First-principles data

the gas-phase dissociative electron attachment e⁻ + ScCl3(OMe2) → ScCl2(OMe2) + Cl⁻ by CCSD(T)//ωB97X-D3(BJ) (remark: not checked against measurements) -> thermochemical threshold E_th(0 K) 1.90 eV
the gas-phase ion-pair formation e⁻ + SiMe2(OtBu) → SiMe2⁻ + OtBu⁺ (rearranged) + e⁻ by CCSD(T)//ωB97X-D3(BJ) (remark: not checked against measurements) -> thermochemical threshold E_th(0 K) 9.32 eV
the gas-phase dissociative electron attachment e⁻ + PCl2(OSiMe3) → PCl2 + OSiMe3⁻ by CCSD(T)//ωB97X-D3(BJ) (remark: not checked against measurements) -> thermochemical threshold E_th(0 K) 1.44 eV
gas-phase dissociative electron attachment e⁻ + SbCl2(OSiMe3) → SbCl2⁻ + OSiMe3 by r²SCAN-D4//ωB97X-D3(BJ) (remark: not checked against measurements; a ground state's spin is unsure) -> thermochemical threshold E_th(0 K) 1.95 eV
gas-phase dissociative electron attachment e⁻ + ZrCl4(NCMe) → ZrCl3(NCMe) + Cl⁻, NCMe: acetonitrile by PBE0-D3(BJ)//ωB97X-D3(BJ) (remark: not checked against measurements) -> thermochemical threshold E_th(0 K) 0.79 eV
dissociative electron attachment to gas-phase LaCl3(THF) yielding Cl and LaCl2(THF)⁻ as a loosely bound ion–neutral complex, thf: tetrahydrofuran by B2GP-PLYP-D3(BJ)//ωB97X-D3(BJ) (remark: not checked against measurements) -> thermochemical threshold E_th(0 K) 5.22 eV
gas-phase dissociative electron attachment e⁻ + In(SiMe3)Cl2 → InCl2⁻ + SiMe3 by CCSD(T)//ωB97X-D3(BJ) (remark: not checked against measurements) -> thermochemical threshold E_th(0 K) -0.48 eV
the gas-phase dissociative electron attachment e⁻ + Co(CF3)(CO)3 → Co(CO)3⁻ + CF3 by ωB97M-V//ωB97X-D3(BJ) (remark: not checked against measurements; far from the other functionals; the double hybrid and the other functionals disagree; a ground state's spin is unsure) -> thermochemical threshold E_th(0 K) 0.80 eV
gas-phase dissociative electron attachment e⁻ + SeCl(NHtBu) → SeCl⁻ + NHtBu by B2GP-PLYP-D3(BJ)//ωB97X-D3(BJ) (remark: not checked against measurements) -> thermochemical threshold E_th(0 K) 0.19 eV
the gas-phase dissociative electron attachment e⁻ + Sc(NEtMe)2(OH) → Sc(NEtMe)2 + OH⁻ by B2GP-PLYP-D3(BJ)//ωB97X-D3(BJ) (remark: not checked against measurements) -> thermochemical threshold E_th(0 K) 3.83 eV
gas-phase ion-pair formation e⁻ + AlCl2(OtBu) → AlCl2⁻ + OtBu⁺ (rearranged) + e⁻ by CCSD(T)//ωB97X-D3(BJ) (remark: not checked against measurements) -> thermochemical threshold E_th(0 K) 8.63 eV
gas-phase ion-pair formation e⁻ + SbH2(NHtBu) → SbH(NHtBu)⁺ + H⁻ + e⁻ by B2GP-PLYP-D3(BJ)//ωB97X-D3(BJ) (remark: not checked against measurements) -> thermochemical threshold E_th(0 K) 8.65 eV
gas-phase dissociative electron attachment e⁻ + WHEt5 → WHEt4 + C2H5⁻ by PBE0-D3(BJ)//ωB97X-D3(BJ) (remark: not checked against measurements) -> thermochemical threshold E_th(0 K) 1.85 eV
polar dissociation of an isolated B(NCO)3 molecule to B(NCO)2⁺ and NCO⁻ by electron impact by CCSD(T)//ωB97X-D3(BJ) (remark: not checked against measurements) -> thermochemical threshold E_th(0 K) 8.75 eV
gas-phase ion-pair formation e⁻ + CoFCl(tmeda) → CoFCl⁻ + tmeda⁺ + e⁻, tmeda: tetramethylethylenediamine by r²SCAN-D4//ωB97X-D3(BJ) (remark: not checked against measurements) -> thermochemical threshold E_th(0 K) 6.53 eV
gas-phase dissociative electron attachment e⁻ + InCl3(NCMe) → InCl2(NCMe)⁻ (as loosely held pieces) + Cl, NCMe: acetonitrile by CCSD(T)//ωB97X-D3(BJ) (remark: not checked against measurements) -> thermochemical threshold E_th(0 K) 0.72 eV
gas-phase dissociative electron attachment e⁻ + W(vtms)(CO)4 → W(CO)4⁻ + SiMe3(vinyl), vtms: vinyltrimethylsilane by B2GP-PLYP-D3(BJ)//ωB97X-D3(BJ) (remark: not checked against measurements) -> thermochemical threshold E_th(0 K) 0.26 eV
gas-phase dissociative ionization e⁻ + WCl5(OSiMe3) → WCl5⁺ + OSiMe3 + 2 e⁻ by B2GP-PLYP-D3(BJ)//ωB97X-D3(BJ) (remark: not checked against measurements) -> thermochemical threshold E_th(0 K) 12.32 eV
gas-phase dissociative ionization e⁻ + SiF3(iPr-amd) → SiF2(iPr-amd)⁺ + F + 2 e⁻, iPr-amd: N,N'-diisopropylacetamidinato by B2GP-PLYP-D3(BJ)//ωB97X-D3(BJ) (remark: not checked against measurements) -> thermochemical threshold E_th(0 K) 11.36 eV
the gas-phase dissociative ionization e⁻ + AlBr3(PMe3) → AlBr2(PMe3)⁺ + Br + 2 e⁻ by CCSD(T)//ωB97X-D3(BJ) (remark: not checked against measurements) -> thermochemical threshold E_th(0 K) 10.16 eV
the gas-phase dissociative electron attachment e⁻ + LaCl2(OtBu) → LaCl(OtBu) + Cl⁻ by CCSD(T)//ωB97X-D3(BJ) (remark: not checked against measurements) -> thermochemical threshold E_th(0 K) 1.73 eV
gas-phase dissociative electron attachment e⁻ + BMe3(SMe2) → BMe2(SMe2) + CH3⁻ by B2GP-PLYP-D3(BJ)//ωB97X-D3(BJ) (remark: not checked against measurements) -> thermochemical threshold E_th(0 K) 3.76 eV
gas-phase ion-pair formation e⁻ + NbF5(NHMe2) → NbF4(NHMe2)⁺ + F⁻ + e⁻ by B2GP-PLYP-D3(BJ)//ωB97X-D3(BJ) (remark: not checked against measurements) -> thermochemical threshold E_th(0 K) 8.99 eV
gas-phase dissociative electron attachment e⁻ + PCl2(hmds) → PCl(hmds)⁻ + Cl, hmds: bis(trimethylsilyl)amido by B2GP-PLYP-D3(BJ)//ωB97X-D3(BJ) (remark: not checked against measurements) -> thermochemical threshold E_th(0 K) 2.01 eV
gas-phase dissociative electron attachment e⁻ + S(OiPr)2 → S(OiPr)⁻ + OiPr by r²SCAN-D4//ωB97X-D3(BJ) (remark: not checked against measurements) -> thermochemical threshold E_th(0 K) 1.03 eV
gas-phase dissociative ionization e⁻ + WO2(NEt2)2 → WO2(NEt2) + NEt2⁺ (rearranged) + 2 e⁻ by PBE0-D3(BJ)//ωB97X-D3(BJ) (remark: not checked against measurements) -> thermochemical threshold E_th(0 K) 8.97 eV
gas-phase dissociative ionization e⁻ + MnCp(CO)(CNMe) → MnCp(CO)⁺ + CNMe + 2 e⁻, CNMe: methyl isocyanide by B2GP-PLYP-D3(BJ)//ωB97X-D3(BJ) (remark: not checked against measurements; a ground state's spin is unsure; spin-contaminated) -> thermochemical threshold E_th(0 K) 7.11 eV
gas-phase dissociative electron attachment e⁻ + PH(NEt2)2 → P(NEt2)2⁻ + H by PBE0-D3(BJ)//ωB97X-D3(BJ) (remark: not checked against measurements) -> thermochemical threshold E_th(0 K) 2.57 eV
the gas-phase dissociative electron attachment e⁻ + LaEt2(NH2) → LaEt2 + NH2⁻ by PBE0-D3(BJ)//ωB97X-D3(BJ) (remark: not checked against measurements) -> thermochemical threshold E_th(0 K) 3.40 eV
the gas-phase dissociative ionization e⁻ + MnCp(CO)2(PF3) → Mn(CO)2(PF3) + Cp⁺ + 2 e⁻ by B2GP-PLYP-D3(BJ)//ωB97X-D3(BJ) (remark: not checked against measurements; the double hybrid and the other functionals disagree; spin-contaminated) -> thermochemical threshold E_th(0 K) 14.59 eV
gas-phase dissociative electron attachment e⁻ + BPhCl2 → BPhCl⁻ + Cl by PBE0-D3(BJ)//ωB97X-D3(BJ) (remark: not checked against measurements; a ground state's spin is unsure) -> thermochemical threshold E_th(0 K) 4.52 eV
the gas-phase dissociative ionization e⁻ + Se(NMe2)2 → Se(NMe2) + NMe2⁺ (rearranged) + 2 e⁻ by B2GP-PLYP-D3(BJ)//ωB97X-D3(BJ) (remark: not checked against measurements) -> thermochemical threshold E_th(0 K) 7.51 eV